formula, case, method, H–N bond length at the defect [Å], "r(H···N), nearest acceptor faced by the defect's H closest to N [Å]", length of the shortest H–B bond at the defect center [Å], total spin moment m_spin [Bohr magnetons]
c-boron nitride, "hydrogen in an interstitial position next to hydrogen in an interstitial position (H(i)–H(i)), charge state 0, C_3v symmetry", r2SCAN, 0.987, 2.035, 1.090, 0